reaction cyclo[CH2CH2CH2CH2CH2]* → cyclo[CH2CH2CH2CH2CH]* + H* on Si-terminated ZrSi2(021) (axes c < a < b); harmonic transition-state theory on RPBE//rev-vdW-DF2 (remark: the barrier may be too low, as DFT didn't follow the whole path); log10 of the backward rate constant in s⁻¹ (300 °C, per site at unit coverages) -3.4; log10 of the reaction probability per collision from the gas (300 °C) -18.4
Ni5Al3 intermetallic in Cmmm, orthorhombic, Ni vacancy defect (Vac_Ni), the 4h Ni site, with the a axis shorter than b; LAK + defect scattering theory (remark: not checked against measurements); residual resistivity in the dilute limit (averaged over directions) 19.8 μΩ cm per at.%
CH3CH(C)CH3_ad → CH3C(C)CH3_ad + H_ad on Al-terminated γ-TiAl (110); harmonic transition-state theory on r2SCAN+rVV10//rev-vdW-DF2 (remark: the same calculation in rev-vdW-DF2 missed its lab check on barriers; the slab's lower magnetic state isn't used); log10 of the forward rate constant in s⁻¹ (200 °C) 4.5; log10 of the forward rate constant in s⁻¹ (300 °C) 6.1; log10 of the forward rate constant in s⁻¹ (400 °C) 7.2; log10 of the backward rate constant in s⁻¹ (300 °C, per site at unit coverages) 4.8
the aqueous oxidation of the Ge-Si bond of Ge(SiH3)2F-SiH3 (a cluster model of SiGe) by HO2⁻, 3 further explicit waters, etchant at 1 mol/L, multistep oxidation; LC-ωPBE-D3(BJ)/SMD//B3LYP-D4 (remark: this method missed its lab check); Gibbs energy of the reactant complex relative to the separated reactants (25 °C) 9.0 kJ/mol; Gibbs energy of the first intermediate relative to the separated reactants (with the bond whole, 25 °C) 6.3 kJ/mol; Gibbs energy of the second transition state relative to the separated reactants (Ge-Si breaks, 25 °C) 31.9 kJ/mol; Gibbs energy of the second intermediate relative to the separated reactants (with the bond broken and nothing in its place, 25 °C) 11.4 kJ/mol; Gibbs energy of the third transition state relative to the separated reactants (Ge-O forms and O-O breaks, 25 °C) 57.4 kJ/mol; Gibbs energy of the product complex relative to the separated reactants (25 °C) -449.8 kJ/mol
Pt(111) with an adlayer of P atoms, 1.29 nm² cell; RPBE//rev-vdW-DF2; mean formation energy per adsorbate (0.8 per nm², against PH3(g) and H2(g)) -1.87 eV; mean formation energy per adsorbate (2.3 per nm², against PH3(g) and H2(g)) -1.75 eV; mean formation energy per adsorbate (4.7 per nm², against PH3(g) and H2(g)) -1.61 eV; mean formation energy per adsorbate (5.4 per nm², against PH3(g) and H2(g)) -1.50 eV; mean formation energy per adsorbate (6.2 per nm², against PH3(g) and H2(g)) -1.36 eV; mean formation energy per adsorbate (7.0 per nm², against PH3(g) and H2(g)) -1.23 eV
gaseous Rh(NMe2)3, name: tris(dimethylamido)rhodium; binary-encounter-Bethe (BEB) theory on Hartree-Fock orbitals with an ωB97M-V threshold (remark: not checked against measurements; Hartree-Fock's electronic state may differ from DFT's); peak total electron-impact ionization cross section 29.0 Å²; electron energy at the peak of the ionization cross section 77 eV
amorphous Al2O3 with 7.2 OH per nm², N atom (bonded to 2 C, and to Al of the surface) of intact adsorbed imidazole, coverage 0.90 per nm²; HSE06 ΔSCF on r2SCAN+rVV10 geometries (remark: not checked against measurements; one small patch, and a learned potential made the glass; the surface is metastable, as it has a lower form); core-level N 1s binding-energy shift (relative to N bonded to 2 C in gaseous imidazole) 1.16 eV
amorphous SiO2 surface with an OH density of 4.1 nm⁻², reaction [C2H3O2]* + Ru(C6H6)(chd) → [C2H3O2]Ru(C6H6)* + chd (Ru(C6H6)(chd) = (benzene)(1,3-cyclohexadiene)ruthenium) at a full inhibitor layer of acetic acid (bound by AcOH + OH* → C2H3O2* + H2O; 3.4 per nm²), less one molecule per cell,, 1.45 nm² cell; HSE06-D3(BJ)//r2SCAN+rVV10 (remark: not checked against measurements; one patch of a glass that a learned potential made; other bonds change too; the slab has a lower form); reaction energy (from the separated reactants to the separated products) 0.54 eV
a-InGaZnO4 at a low density of 5.24 g/cm³, Ga atom (bonded to 4 O; 2.54 Å from the defect) at interstitial H (charge -1; as a hydroxyl; nearest metals Zn at 2.5 Å, Ga at 2.5 Å, In at 2.6 Å, In at 2.7 Å and Zn at 3.0 Å); r²SCAN (remark: such values missed their lab check; a learned potential made the glass; metals trap two of the electrons, and in HSE06 such forms are almost never as stable as charge +1; includes a lasting rearrangement of the glass); quadrupole coupling C_Q of ⁷¹Ga -22.0 MHz; field-gradient asymmetry η 0.50
interstitial H near the interface of Si3N4 on the polar faces of GaN, 2.5 Å into the amorphous Si3N4 from interface 2, the N face, (000-1), of GaN against Si3N4, bonded to 1 N at charge +1, bonded to 1 Si at charge -1, Fermi level at the VBM of GaN, against H2 molecules; HISS (remark: one site in one model; its depth differs with its charge; not checked against measurements); formation energy (charge -1) 3.25 eV
pristine (001) facet of C54-type TiSi2, C atom (bonded to 3 F and C; C-F 1.32 to 1.41 Å, C-C 1.52 Å) of intact adsorbed hexafluoroacetylacetone (enol), coverage 0.64 per nm²; r2SCAN on r2SCAN+rVV10 geometries (remark: the thin slab distorts; the surface is metastable, as it has a lower form); Bader charge of C (ground state) 1.75 e; Bader charge of C (with the core hole, counting its charge) 0.74 e; adsorbate's gain of Bader electrons with the core hole (which overstates the charge transfer) 0.69
amorphous In-Ga-Zn-O (In:Ga:Zn = 1:1:2), O atom (bonded to 1 Ga and 3 Zn; 3.87 Å from the defect) at interstitial H (charge +1; as a hydroxyl; nearest metals Ga at 2.4 Å, Zn at 2.5 Å, Zn at 2.6 Å, Zn at 2.8 Å and Ga at 2.9 Å); LAK on r2SCAN geometries (remark: such values missed their lab check; a learned potential made the glass); quadrupole coupling C_Q of ¹⁷O -2.96 MHz
RuAl(110) with a terrace F coverage of 4.0 nm⁻², etch step *AlF + *F → AlF2(g) (the Al is an adatom, and takes F from the terrace), 1.00 nm² cell; rev-vdW-DF2//r2SCAN+rVV10 (remark: not checked against measurements; a higher saddle may lie on the way; its electronic state is in doubt; r2SCAN+rVV10's magnetism here may be an artefact); activation barrier 0.16 eV; reverse barrier (from the adsorbed products) 0.58 eV
m-HfO2(-111) surface with mixed hydroxylation, 2.3 bridging and 2.3 terminal OH per nm², reaction O-H* + HfCp(NMe2)3 → O-Hf(C5H5)(NMe2)2* + HNMe2 (first ligand exchange), 1.31 nm² cell; ωB97M-V//r2SCAN+rVV10 (remark: r2SCAN+rVV10 missed its lab check on barriers; a barrierless path may exist; a higher saddle may lie on the way; a lower path may exist); activation barrier (from the adsorbed state) 0.07 eV; transition-state energy (relative to the separated reactants) -1.44 eV
single Hf atom on unsupported graphene with a six-carbon hole (one ring) functionalized with H, one per rim atom on all 6 rim atoms; rev-vdW-DF2 on r2SCAN+rVV10 geometries (remark: not checked against measurements; a trap on the path costs more to leave); barrier to pass through the sheet from where it lands 0.78 eV
H2O on amorphous Si3N4 (4.3 F and 4.3 NH per nm²), coverage 0.86 per nm², reacted: split into OH (on Si) and H (on N), 1 O-H bond opened; RPBE-D3//r2SCAN+rVV10 (remark: not checked against measurements; one small patch, and a learned potential made the glass; the surface is metastable, as it has a lower form; other products may be lower); reactive adsorption energy from the gas (negative if exothermic) -1.42 eV
gas-phase dissociative ionization e⁻ + EtCOMe → CH3C(O)CH2 + CH3⁺ + 2 e⁻, parent molecule: 2-butanone; ωB97M-V//ωB97X-D3(BJ); thermochemical threshold energy at 0 K 13.32 eV
the gas-phase dissociative electron attachment e⁻ + AlH(AsH3) → AlH⁻ + AsH3; PBE0-D3(BJ)//ωB97X-D3(BJ) (remark: not checked against measurements; the neutral has a lower form); thermochemical threshold energy at 0 K -0.04 eV
m-ZrO2 (010) slab in vacuum (P21/c, 6 cation layers), with 1 H2O taken up on each face per 27 Å² cell; HSE06 on r2SCAN+rVV10 geometries (remark: this method missed its lab check; sensitive to the arrangement of H; the k-mesh can miss a band edge); ionisation energy (from the bulk band edge, face with the higher vacuum level) 7.83 eV; ionisation energy (from the bulk band edge, face with the lower vacuum level) 7.56 eV
the reaction H2* + Cl* → HCl* + H* on Mo/N-terminated β-Mo2N(001); rev-vdW-DF2 (remark: not checked against measurements); reaction energy (each species adsorbed separately) 1.62 eV
gaseous InFCl⁻, singlet, anion of: chlorofluoroindium; ωB97X-D3(BJ); In-F distance 2.068 Å; In-Cl distance 2.560 Å; Cl-In-F angle 97 degrees
As_W defect 3.1 Å beneath the Si-terminated surface of tetragonal WSi2(112), As relaxes off the site; r2SCAN+rVV10 on rescaled rev-vdW-DF2 geometries (remark: the same calculation in rev-vdW-DF2 missed its lab check on pure metals; metastable, as a structure with a displaced host atom lies lower); substitution energy (As taken from gaseous AsH3 minus 3/2 H2, W returned to solid W) 3.41 eV; segregation energy (from the like site 5.1 Å deep, negative if this site is favored) -0.91 eV
scission of the Si-N bond of Si(NH2)2F-NHSiH3 (a Si3N4 model cluster) by H2F3⁻ in aqueous solution, 3 further explicit waters, etchant at 1 mol/L, associative path; ωB97M-V/SMD//B3LYP-D4 (remark: this method missed its lab check); electronic energy of the product complex relative to the separated reactants -159.0 kJ/mol
elementary step BBB* → B2* + B* at the Al/Ni-terminated (110) surface of NiAl; harmonic transition-state theory on r2SCAN+rVV10//rev-vdW-DF2 (remark: the same calculation in rev-vdW-DF2 missed its lab check on barriers; the saddle has no imaginary mode on a rigid slab; the surface itself rearranges); log10 of the forward rate constant in s⁻¹ (200 °C) 0.6; log10 of the forward rate constant in s⁻¹ (300 °C) 2.7; log10 of the forward rate constant in s⁻¹ (400 °C) 4.2
Cl⁻ + GeH2Cl⁺ ion-pair channel of gas-phase GeH2Cl2 under electron impact; CCSD(T)//ωB97X-D3(BJ) (remark: not checked against measurements); thermochemical threshold energy at 0 K 8.53 eV
CoSi(100) (Co/Si termination) with an N,N'-dimethylacetamidinate adlayer, 1.17 nm² cell, Me-amd: N,N'-dimethylacetamidinate; rev-vdW-DF2 (remark: not checked against measurements); mean formation energy per adsorbate (0.9 per nm², against CH4(g), NH3(g) and H2(g)) 2.40 eV; mean formation energy per adsorbate (1.7 per nm², against CH4(g), NH3(g) and H2(g)) 2.43 eV; mean formation energy per adsorbate (2.6 per nm², against CH4(g), NH3(g) and H2(g)) 2.45 eV; mean formation energy per adsorbate (3.4 per nm², against CH4(g), NH3(g) and H2(g)) 2.80 eV
an extra Sb atom in hydrogenated amorphous silicon carbonitride (SiCN:H) with 39% H, charge 0, mean over cells' lowest sites; r²SCAN (remark: the glass is a bond-switching model); Bader charge of Sb 0.31 e; net spin moment 1 μB
Ti at the Σ13 (431)[-111] symmetric tilt grain boundary in bcc Mo, substituting for Mo, 0.99 solute atoms per nm²; r2SCAN + Landauer transport (remark: this method missed its lab check on pure metals' clean boundaries; the solute hardly binds there; the solute's site lies off the boundary plane; may not be converged); specific resistance added to the clean boundary's 0.015 fΩ m²; specific resistance 0.826 fΩ m²; mean electron reflection probability 49.4 %; Landauer conductance per area 0.5988 ×10¹⁵ S/m²
Σ11 (554)/(-1-18)[1-10] asymmetric tilt grain boundary in bcc Ta; PBEsol + Landauer transport (remark: the same calculation in r2SCAN missed its lab check); specific resistance 0.744 fΩ m²; mean electron reflection probability (incident from the (554) grain) 56.6 %; mean electron reflection probability (incident from the (-1-18) grain) 57.6 %; Landauer conductance per area 0.7678 ×10¹⁵ S/m²
a parallel bilayer of WS2 sliding from AbA BcB to AbA CaC stacking, at -1% biaxial strain, sites lettered from the bottom, anions in capitals; optB86b-vdW (remark: the same calculation in r2SCAN+rVV10 missed its lab check; sensitive to the choice of valence shells); width of a shear domain wall (Frenkel-Kontorova model) 4.50 nm
fcc Al Σ3(111)[1-10] symmetrical tilt grain boundary with Cu solute, one solute atom per 0.83 nm²; PBEsol (remark: only its sign in r2SCAN was checked against measurements); Rice-Wang change in the work of separation per solute atom (negative if embrittling) (solute at its most stable site on either fracture surface) 0.01 eV
SiICH2CHCH2* dissociation to CH2CHCH2* + SiI* on NiSi2(111)-Si; RPBE//rev-vdW-DF2 (remark: no saddle, as the path falls straight to the products); energy of the proposed path's top above the adsorbed reactant 0.52 eV